* BaSi2 (barium silicide) in P6/mmm, (10-11) face, d_slab = 11.6 Å: PBEsol (remark: doubtful) density of states within about 0.2 eV of the Fermi level 0.513 states/eV per atom
* RuWO5 (ruthenium tungsten oxide) in Pmma, (100) face, d_slab = 3.8 Å: r²SCAN (remark: doubtful) density of states within about 0.2 eV of the Fermi level 0.473 states/eV per atom
* (001)-oriented intermetallic ScNiAl2 surface in Cmcm, d_slab = 6.6 Å: r²SCAN+rVV10 density of states within about 0.2 eV of the Fermi level 0.700 states/eV per atom
* (101)-oriented intermetallic Pd5Ag surface in P4/mmm, d_slab = 10.7 Å: PBEsol density of states within about 0.2 eV of the Fermi level 1.709 states/eV per atom
* (11-20)-oriented intermetallic CaPdAgZn surface in R3m, d_slab = 6.6 Å: r²SCAN density of states within about 0.2 eV of the Fermi level 0.376 states/eV per atom
* CoPtSe4 (cobalt platinum selenide) in P2/m: HSE06 density of states within about 0.2 eV of the Fermi level 0.228 states/eV per atom
* (110)-oriented full-Heusler TiRu2Ge surface, d_slab = 10.6 Å: TASK density of states within about 0.2 eV of the Fermi level 0.378 states/eV per atom
* (0001)-oriented intermetallic NbCo2Ni surface in R-3m, d_slab = 18.5 Å: vdW-DF2 density of states within about 0.2 eV of the Fermi level 0.895 states/eV per atom, spin polarisation near the Fermi level -27.81 %, largest spin moment on one atom 0.661 μB
* intermetallic Sc3Pd2 in P4/mbm: HSE12 density of states within about 0.2 eV of the Fermi level 0.426 states/eV per atom
* (100)-oriented Pd8SbSe2 surface in C2/m, d_slab = 7.0 Å: r²SCAN density of states within about 0.2 eV of the Fermi level 0.374 states/eV per atom
* ordered Hf0.25Zr0.25Ti0.5Se2 in C2/m, 2D form, 2L: rev-vdW-DF2 density of states within about 0.2 eV of the Fermi level 0.144 states/eV per atom
* (100)-oriented intermetallic BaCuGa3 surface in I4mm, d_slab = 4.4 Å: r²SCAN+D3(BJ)-ATM density of states within about 0.2 eV of the Fermi level 0.738 states/eV per atom
* Ni2MoGe3 (nickel molybdenum germanide) in Pmc2_1, (110) face, d_slab = 9.8 Å: r²SCAN density of states within about 0.2 eV of the Fermi level 0.442 states/eV per atom
* (001)-oriented ε1-Cu3Ge surface in Pmmn, d_slab = 4.5 Å: r²SCAN+SOC (remark: doubtful) density of states within about 0.2 eV of the Fermi level 0.316 states/eV per atom
* InBiS2 (indium bismuth sulfide) in C2/m: EV93 density of states within about 0.2 eV of the Fermi level 0.146 states/eV per atom
* intermetallic VMn2Co in Fm-3m: MS-PBEl (remark: doubtful) density of states within about 0.2 eV of the Fermi level 0.525 states/eV per atom, mean Fermi velocity 2.400 10⁵ m/s, spin polarisation near the Fermi level 33.32 %, largest spin moment on one atom 2.892 μB